{"formula": "RbSmO2", "sg": "R-3m", "case": "Sm-site vacancy (VSm)", "xc": "r²SCAN with HSE06 band edges", "remark": "4f levels left out", "charge-state transition level (1+/0) referenced to the VBM [eV]": 0.77, "donor ionization energy (1+/0) [eV]": 4.16, "charge-state transition level (2−/3−) referenced to the VBM [eV]": 1.89, "charge-state transition level (2−/3−) under the CBM [eV]": 3.04}
{"formula": "wurtzite GaN", "sg": "P63mc", "case": "Si on Ga's site next to interstitial H", "xc": "DFT (r2SCAN)", "charge-state transition level (2+/0) referenced to the VBM [eV]": 1.71}
{"formula": "Mg2GeSiN4", "sg": "Pmn21", "case": "Si vacancy", "xc": "hybrid DFT (HSE06)", "remark": "further charges may be stable", "charge-state transition level (1+/0) referenced to the VBM [eV]": 1.83, "donor ionization energy (1+/0) [eV]": 2.14, "acceptor ionization energy (0/1−) [eV]": 2.41, "charge-state transition level (0/1−) under the CBM [eV]": 1.56, "charge-state transition level (1−/3−) referenced to the VBM [eV]": 3.14, "charge-state transition level (1−/3−) under the CBM [eV]": 0.83}
{"formula": "MgO", "sg": "Fm-3m", "case": "Ga on Mg's site", "xc": "DFT (r2SCAN)", "charge-state transition level (1+/1−) referenced to the VBM [eV]": 4.91}
{"formula": "Cu2Ga2SeS3", "sg": "C2", "case": "N on Se's site", "xc": "r²SCAN with HSE06 band edges", "acceptor ionization energy (0/1−) [eV]": 0.08, "charge-state transition level (0/1−) under the CBM [eV]": 1.86}
{"formula": "Cu2MgTiS4", "sg": "I-42m", "case": "Li on Mg's site", "xc": "r²SCAN with HSE06 band edges", "acceptor ionization energy (0/1−) [eV]": 0.16, "charge-state transition level (0/1−) under the CBM [eV]": 1.79}
{"formula": "beta-As2Te3", "sg": "R-3m", "case": "As-site vacancy (VAs)", "xc": "r²SCAN+rVV10 with HSE06 band edges", "charge-state transition level (1+/3−) referenced to the VBM [eV]": 0.12, "charge-state transition level (1+/3−) under the CBM [eV]": 0.40}
{"formula": "Sb2S3", "sg": "C2/m", "case": "S-site vacancy (VS), 4i Wyckoff site with reduced coordinates (0.43, 0, 0.15)", "xc": "hybrid DFT (HSE06)", "remark": "further charges may be stable", "charge-state transition level (2+/2−) referenced to the VBM [eV]": 1.29, "charge-state transition level (2+/2−) under the CBM [eV]": 0.47}